Simulation summary

compound; functional; energy of formation ΔEf [eV/atom]
a-Ge₀.₀₆Te₀.₃₈Se₀.₅₆; r²SCAN+rVV10; 0.035
amorphous In10Te90; r²SCAN+rVV10; 0.005